DFT results

Crystal  Case  Method  Remark  Average metal–OH bond length of surface μ_2-OH [Å]  ⟨q_Bader⟩ of μ_2-OH at the surface [e]  Average metal–H2O bond length of surface μ_1-H2O [Å]  Average net charge from Bader analysis of surface H2O coordinated to 1 metal center [e]
free-standing Hf0.5Zr0.5O2 slab (parent phase: tetragonal P42/nmc, orientation: (001), cation layers: 6)  indexed on a 3.6 × 3.6 × 5.2 Å cell, Hf and Zr in alternate planes, with 2 H2O taken up on each face per 26 Å² cell  r2SCAN+rVV10  not checked against measurements; it may have no barrier to the lower form; only metastable  2.21  -0.70  2.35  0.01